crystal	symmetry	functional	result
PdPtGe2	Pmc21	r2SCAN meta-GGA	plasma frequency 4.64 eV; rms band velocity at the Fermi level 7.19 ×10⁵ m/s; ρ0 × λ 17.3 ×10⁻¹⁶ Ω m²; min. plasma freq. 4.08 eV; largest principal plasma frequency 4.93 eV; figure of merit ρλ along the optimal transport axis 15.2 ×10⁻¹⁶ Ω m²
Fr2LiEuI6	Fm-3m	r2SCAN+rVV10	magnetic moment per atom 0.60 μ_B/atom
C12H14Cl2	P21/c	HSE06 hybrid DFT	theoretical bandgap 2.93 eV
Ca3YIn12	P4/mmm	r2SCAN meta-GGA	average Bader volume per Ca atom 14.4 Å³; average Bader volume per Y atom 17.6 Å³; average Bader volume per In atom 28.7 Å³